Computed values

## C6H4FNO2 in P1, at 2 GPa
LDA results
hole effective mass (harmonic mean over directions): 4.408 m0

## Sr2LiAuO4 in P4/mmm, No. 123
r²SCAN results
remark: doubtful: two programs disagree under PBEsol
hole effective mass (harmonic mean over directions): 1.340 m0

## Cs4AuI2Cl in P-1, No. 2, using the Rb4AuI2Cl cell parameters
r²SCAN results
remark: doubtful
hole effective mass (harmonic mean over directions): 2.119 m0

## SrCaHf2O6 in I-42m, No. 121
GGA-PBEsol results
hole effective mass (harmonic mean over directions): 0.941 m0